DFT results

lead interstitial in hydrogenated silicon nitride glass (SiN:H), 20 at.% hydrogen, charge state q = 0, lowest-energy site per supercell, averaged over supercells by HSE06 on r2SCAN geometries (remark: not checked against measurements; the glass is a bond-switching model; the guest binds to a flaw of the glass in some cells) => formation energy with μ_Pb set to the energy of an isolated Pb atom -0.95 eV
TaN (P-6m2), interstitial Re by RPBE on r2SCAN geometries (remark: not checked against measurements) => solution energy of Re relative to bulk Re 13.07 eV
RhSi (Pnma), interstitial Mg by optB86b-vdW on r2SCAN geometries (remark: not checked against measurements; it pushes an atom of Si off its site) => solution energy of Mg relative to bulk Mg 2.75 eV
iridium monosilicide (IrSi) (Pnma), Cd_i by PBEsol on r2SCAN geometries (remark: not checked against measurements; it pushes an atom of Ir off its site) => solution energy of Cd relative to bulk Cd 3.55 eV
iridium oxide (IrO2) (P4_2/mnm), N trapped at a vacancy of Ir, N with 1 O neighbours, host O displaced off lattice sites, vacancy formation included, N from NH3 releasing H2, removed Ir referenced to the pure element by r²SCAN (remark: not checked against measurements) => dissolution energy neglecting zero-point vibrations 6.16 eV, solution energy E_sol including zero-point energy 5.79 eV
nickel monosilicide (NiSi) (Pnma), Sb_Si, chemical potentials bounded by the elemental phases or spontaneous vacancy formation, competing compounds not considered by PBEsol on r2SCAN geometries (remark: not checked against measurements) => heat of solution of bulk antimony at the Ni-rich limit 0.52 eV, heat of solution of bulk antimony at the Si-rich limit 1.70 eV
added nickel atom in amorphous silicon oxycarbide with 9% C and no H, charge state -1, E_F at midgap, averaged over the lowest-energy site of each cell by r²SCAN (remark: not checked against measurements; the glass is a bond-switching model) => solution energy referenced to bulk Ni 2.95 eV, formation energy with μ_Ni set to the energy of an isolated Ni atom -1.64 eV
La atom inserted into amorphous Al3O3N, charge state +3, E_F at midgap, averaged over the lowest-energy site of each cell by DD-PBE0 on r2SCAN geometries (remark: not checked against measurements; a learned potential made the glass) => formation energy with μ_La set to the energy of an isolated La atom -6.86 eV